Calculated properties

Compound & Case & Theory & Remark & r(C-H) [Å] & Interatomic distance between bonded C atoms [Å] & Height relative to the topmost heavy atom of the surface before adsorption [Å] \\
\hline
F/a-Al2O3 at 7.2 F atoms nm⁻² & C atom (bonded to 3 H and C) of intact adsorbed Pt(MeCp)Me3, areal coverage of 0.90 per square nanometer & r2SCAN+rVV10 & one small patch, and a learned potential made the glass; the surface is metastable, as it has a lower form & 1.09 & 1.49 & 0.9 \\